Within optB88-vdW//rev-vdW-DF2, the reaction Ir(acac)(CO)2* → Ir(CH3C(O)CC(CH3)O)(CO)2* + H* on Ir(211) precovered with 5.5 H per nm² (1.82 nm² cell, acac: acetylacetonate) (remark: the same calculation in rev-vdW-DF2 missed its lab check on clean surfaces' barriers; an adsorbed state may be short-lived; the barrier may be far too high, as the path may not begin at the reactant's lowest pose) is found to have an E_a from the adsorbed reactant of 0.76 eV.
the reaction Ru(CH2CHCHCH2)(CO)3* → Ru(CH2CHCHCH2)(CO)2* + CO* on Ru(0001) precovered with 10.1 O per nm² (1.59 nm² cell) was studied in optB88-vdW//rev-vdW-DF2 (remark: the same calculation in rev-vdW-DF2 missed its lab check on clean surfaces' barriers; a ligand is bound by another atom than usual; the barrier may be too high, as the path starts above the reactants' lowest state; the saddle has no imaginary mode on a rigid slab), where its E_a from the adsorbed reactant equals 0.33 eV.
CH3CH(CH3)OH* → CH3CH(CH2)OH* + H* on Mo(110) precovered with 10.7 O/nm² (lateral cell area: 1.12 nm²) was studied in r²SCAN+rVV10//rev-vdW-DF2 (remark: the same calculation in rev-vdW-DF2 missed its lab check on clean surfaces' barriers; the layer has a lower arrangement that the search missed; the barrier may be too high, as the path starts above the reactants' lowest state), where its E_a from the adsorbed reactant equals 1.47 eV and its change in transition-state energy from the clean surface, with both energies relative to the gas equals 0.45 eV.
Within optB88-vdW//rev-vdW-DF2, SiClF2(ads) → SiF2(ads) + Cl(ads) on Ti5Si3(0001) with mixed Si/Ti termination (remark: the same calculation in rev-vdW-DF2 missed its lab check; the program warned about an electronic state) is found to have an E_a from the adsorbed reactant of 0.85 eV.
Within r²SCAN+rVV10//rev-vdW-DF2, hfac ligand loss from Rh(hfac)(CO)* to give Rh(CO)* and hfac* on Rh(100) (hfac: hexafluoroacetylacetonate) (remark: the same calculation in rev-vdW-DF2 missed its lab check) is found to have an E_a from the adsorbed reactant of 1.27 eV.
Within rev-vdW-DF2, the reaction Al(EtCp)* → Al* + (EtCp)* on Al/Ru-terminated RuAl(110) (remark: this method missed its lab check; the barrier may be too low, as DFT didn't follow the whole path; DFT didn't follow the whole path) is found to have an E_a from the adsorbed reactant of 0.54 eV and an E_a,app (from the gas-phase reactant) of -2.69 eV.
Within r²SCAN+rVV10//rev-vdW-DF2, the loss of one O atom from adsorbed CH3NC(CH3)NCH2O to the Cu(111) surface, leaving CH3NC(CH3)NCH2* and O* (remark: the same calculation in rev-vdW-DF2 missed its lab check) is found to have an E_a from the adsorbed reactant of 1.04 eV.
the reaction Cu(P(CH3)3)(acac)* → Cu(acac)* + P(CH3)3* on Al-terminated θ-CuAl2(001) precovered with 16.4 H per nm² (1.83 nm² cell, acac: acetylacetonate) was studied in optB88-vdW//rev-vdW-DF2 (remark: the same calculation in rev-vdW-DF2 missed its lab check on clean surfaces' barriers; the surface itself rearranges; a bond is so stretched that an adsorbate may be little more than its pieces; the layer rearranges into a higher form than its reference, and a lower one may exist; an adsorbed state may be short-lived; it may split as it lands; the saddle has no imaginary mode on a rigid slab; may include a further rebuilding of the surface), where its E_a from the adsorbed reactant equals 0.81 eV.